Formula & Symmetry & System & Functional & Remark & Formation energy [eV] \\
\hline
Ca2Ge2Pt & No. 12 & Vac_Pt^0 defect, 30-atom cell, from the pure elements & DFT-PBEsol & - & 2.45 \\
PtRuTa2 & No. 139 & Vac_Ta^0 defect, 32-atom cell, from the pure elements & mBEEF & doubtful: it includes the strain energy of another functional's geometry & 2.84 \\
TiTaC2 & P4/mmm & neutral C vacancy (next to 2 Ta and 4 Ti), 32-atom cell, from the pure elements & PET-OMAD-S (machine-learned potential) & - & 0.87 \\
MoS8TiV2 & No. 25 & Mo_V^0 defect (site 1 of 2), 24-atom cell, from the pure elements & r2SCAN+D3(BJ) & - & 0.50 \\
Pb6SeTe5 & No. 47 & Vac_Pb^0 defect (site 1 of 4), 24-atom cell, from the pure elements & PET-MAD-S 1.6 (machine-learned potential) & - & 1.27 \\
AgLa2Si3 & No. 187 & Vac_La^0 defect, 24-atom cell, from the pure elements & DFT (LDA) & - & 4.73 \\
Nb3Pd2 & No. 139 & Vac_Pd^0 defect, 25-atom cell, Pd-rich & r2SCAN+D3(BJ)-ATM & - & 2.97 \\
Al7As6Sb & No. 160 & Vac_As^0 defect (site 6 of 6), 42-atom cell, from the pure elements & PET-OMat-S+D3(BJ) (machine-learned potential) & - & 3.41 \\
Nb6Mn3O11 & P-3m1 & neutral Nb vacancy, 40-atom cell, from the pure elements & r2SCAN+rVV10 & not the ground state; doubtful: it includes the strain energy of another functional's geometry & 3.60 \\
ordered HfSe1.5Te0.5 & No. 12 & O_i^0 defect, 24-atom cell, from the pure elements & MACE-MPA-0 (machine-learned potential) & doubtful: it includes the strain energy of another functional's geometry & -1.79 \\
As2BIn2P & No. 44 & Vac_B^0 defect, 30-atom cell, from the pure elements & hybrid DFT (HSE06) & doubtful: it includes the strain energy of another functional's geometry & -0.18 \\
B4Co4MgSc & No. 123 & Co_B^0 defect (site 2 of 2), 40-atom cell, from the pure elements & PET-OMat-S (machine-learned potential) & - & 2.14 \\
C5Cr2Hf2Nb & No. 160 & Hf_Nb^0 defect, 40-atom cell, from the pure elements & DFT (r2SCAN) & - & -0.78 \\
Mg2S5TeZn4 & No. 143 & Zn_Mg^0 defect (4-fold site), 36-atom cell, from the pure elements & SevenNet-0 (machine-learned potential) & - & 1.25 \\
CdHg2S3 & No. 119 & Vac_Cd^0 defect, 30-atom cell, from the pure elements & r2SCAN+D4 & - & 4.00 \\
AgCu2 & No. 139 & Vac_Ag^0 defect, 27-atom cell, Cu-rich & BEEF-vdW & doubtful: it includes the strain energy of another functional's geometry & 0.75 \\
La2O7Ti2 & No. 12 & Vac_Ti^0 defect, 33-atom cell, from the pure elements & MACE-MPA-0 (machine-learned potential) & - & 12.72 \\
LaCuAlSi2 & I-4m2 & neutral Al vacancy, 25-atom cell, from the pure elements & SG4 & doubtful: it includes the strain energy of another functional's geometry & 0.93 \\
Ba3Ti2PbO9 & P-3m1 & neutral Ba vacancy (site 2 of 2), 30-atom cell, from the pure elements & DFT (r2SCAN) & - & 9.79 \\
CCoMgNi2 & No. 123 & Vac_Co^0 defect, 30-atom cell, from the pure elements & DFT (r2SCAN) & doubtful: it includes the strain energy of another functional's geometry & 0.68 \\
ZrPd2 & I4/mmm & neutral Pd vacancy, 27-atom cell, Pd-rich & PET-OMAD-S (machine-learned potential) & - & 1.96 \\
Cd2HgS2Se & No. 119 & Se_S^0 defect, 30-atom cell, from the pure elements & DFT (LDA) & doubtful: it includes the strain energy of another functional's geometry & 0.09 \\
C3Cr2Ta4 & No. 156 & Vac_Cr^0 defect (site 1 of 2), 36-atom cell, from the pure elements & DFT-PBEsol & - & 3.70 \\
hexagonal BLiMnO3 & - & Vac_O^0 defect (site 3 of 3), 36-atom cell, from the pure elements & r2SCAN+rVV10 & not the ground state & 6.44 \\
CuGaMn4Se8 & No. 119 & Vac_Mn^0 defect, 28-atom cell, from the pure elements & DFT-PBEsol & - & 1.16 \\
Co8MgY3 & No. 160 & Vac_Y^0 defect (next to 12 Co and 4 Y), 36-atom cell, from the pure elements & DFT (r2SCAN) & - & 0.86 \\
Sc5IrPt4 & P4/mmm & neutral Ir vacancy, 40-atom cell, from the pure elements & PET-OMAD-S (machine-learned potential) & - & 2.10 \\
ordered AlP0.25As0.75 & No. 6 & Vac_As^0 defect (site 3 of 3), 32-atom cell, from the pure elements & hybrid DFT (HSE06) & - & 4.57 \\
Al4Ga3P6Sb & No. 160 & Sb_P^0 defect (site 4 of 6), 42-atom cell, from the pure elements & optPBE-vdW & doubtful: it includes the strain energy of another functional's geometry & 1.14 \\
ordered Hf0.25Ti1.75N & No. 44 & Vac_N^0 defect (site 2 of 3), 36-atom cell, from the pure elements & hybrid DFT (HSE06) & doubtful: it includes the strain energy of another functional's geometry & 4.41 \\
AlAs3Ga3P & No. 7 & Ga_i^0 defect, 32-atom cell, from the pure elements & MACE-MPA-0 (machine-learned potential) & - & 1.18 \\
GeHfTi & No. 129 & Vac_Hf^0 defect, 24-atom cell, from the pure elements & DFT (r2SCAN) & - & 4.01 \\